First-principles data

At the PET-OMat-S+D3(BJ) (machine-learned potential) level, trigonal In2SSe (No. 156) (ordered, space group P3m1, 33% unlike pairs) shows a relative energy vs. the P-6m2 ordering with 33% heteroatomic pairs of 0.136 meV atom⁻¹.